At the r²SCAN+rVV10 level, an adsorbed manganese cluster of 3 atoms on single-layer MoSe$_{2}$ (most stable three-dimensional or standing geometry) shows a minimum Mn–Mn distance within the cluster of 2.61 Å, a closest contact with a surface Se atom of 2.41 Å, a cluster net charge from Bader analysis of 1.25 e, a net Hirshfeld spin moment of the cluster of 3.7 μ_B and an adhesion energy relative to the free cluster frozen in its supported geometry (positive = bound) of 2.43 eV.
At the r²SCAN+rVV10 level, a 2-atom Mn cluster on α-cristobalite SiO$_{2}$(101) at 4.9 F nm⁻² (most stable horizontal arrangement) shows a minimum Mn–Mn distance within the cluster of 2.58 Å, a closest contact with a surface F atom of 2.02 Å, a cluster net charge from Bader analysis of 1.18 e, a net Hirshfeld spin moment of the cluster of 0.0 μ_B and an adhesion energy relative to the free cluster frozen in its supported geometry (positive = bound) of 0.77 eV.